## W7Ag in Cmmm, (010) surface, 8.9 Å film
DFT-HSE06 results
remark: doubtful: it includes the strain energy of another functional's geometry
E_surf: 3.20 J m⁻²